DFT results

amorphous InGaZnO$_4$ with a low mass density of 4.75 g cm⁻³, O atom (bonded to 1 In and 2 Zn at 1.80 to 2.12 Å), melt-quench model no. 7, without defects by r²SCAN (remark: such values missed their lab check; a learned potential made the glass; the sign means little, as η is near 1) → ¹⁷O C_Q 4.99 MHz, quadrupolar asymmetry 1
amorphous oxide with a metal composition of In:Ga:Zn = 1:3:2, O atom (bonded to 3 Ga at 1.87 to 1.89 Å), melt-quench model no. 2, without defects by LAK on r2SCAN geometries (remark: such values missed their lab check; a learned potential made the glass) → ¹⁷O C_Q 5.72 MHz
amorphous oxide with a metal composition of In:Ga:Zn = 3:1:2, O atom (bonded to 2 In and 2 Zn; to 3 In and 1 Zn without the defect; 2.13 Å from the defect) at an O vacancy holding one H (charge +1; as H on metal; the missing O was bonded to 2 In and 2 Zn; nearest metals Zn at 1.8 Å, In at 2.1 Å, In at 2.5 Å, Zn at 2.6 Å and In at 3.1 Å) by r²SCAN (remark: such values missed their lab check; a learned potential made the glass; the sign means little, as η is near 1) → ¹⁷O C_Q -2.46 MHz, quadrupolar asymmetry 0.90
amorphous oxide with a metal composition of In:Ga:Zn = 2:1:2, O atom (bonded to 2 In and 1 Zn; 3.25 Å from the defect) at an O vacancy holding one H (charge +1; as H on metal; the missing O was bonded to 3 In and 1 Zn; nearest metals Zn at 1.8 Å, In at 2.2 Å, In at 2.4 Å, In at 2.6 Å and In at 3.2 Å) by HSE06 on r2SCAN geometries (remark: such values missed their lab check; a learned potential made the glass) → ¹⁷O C_Q 3.80 MHz
amorphous oxide with a metal composition of In:Ga:Zn = 1:1:2, O atom (bonded to 1 Ga and 3 Zn; 3.74 Å from the defect) at interstitial H (charge +1; as a hydroxyl; nearest metals Zn at 2.5 Å, Zn at 2.6 Å, In at 2.7 Å, In at 2.8 Å and Ga at 2.9 Å) by LAK on r2SCAN geometries (remark: such values missed their lab check; a learned potential made the glass; includes a lasting rearrangement of the glass) → ¹⁷O C_Q -2.53 MHz
amorphous oxide with a metal composition of In:Ga:Zn = 4:1:1, O atom (bonded to 2 In and 2 Ga; 2.45 Å from the defect) at an O vacancy holding one H (charge -1; as H on metal; the missing O was bonded to 3 In and 1 Ga; nearest metals In at 1.6 Å, In at 1.7 Å, In at 2.5 Å, In at 3.3 Å and In at 3.4 Å) by LAK on r2SCAN geometries (remark: such values missed their lab check; a learned potential made the glass; it may ionize in a larger cell; metals trap two of the electrons, and in HSE06 such forms are almost never as stable as charge +1) → ¹⁷O C_Q -2.09 MHz
amorphous oxide with a metal composition of In:Ga:Zn = 1:3:6, O atom (bonded to 1 Ga and 2 Zn; 2.93 Å from the defect) at an O vacancy holding two H (charge +2; as one H on metal and a hydroxyl; the missing O was bonded to 1 In, 1 Ga and 2 Zn; nearest metals Ga at 1.9 Å, Zn at 2.0 Å, Zn at 2.2 Å, In at 3.1 Å and Ga at 3.5 Å) by LAK on r2SCAN geometries (remark: such values missed their lab check; a learned potential made the glass) → ¹⁷O C_Q 4.57 MHz
amorphous In-Ga-Zn oxide (In:Ga:Zn = 2:1:1), O atom (bonded to 2 In and 2 Ga at 1.89 to 2.40 Å), defect-free, quenched sample 1 by r²SCAN (remark: such values missed their lab check; a learned potential made the glass) → ¹⁷O C_Q 3.60 MHz, quadrupolar asymmetry 0.59